Computed values

Ba3Al2O6 (space group I4/mmm, No. 139) | hybrid DFT (HSE06) | calculated band gap 3.07 eV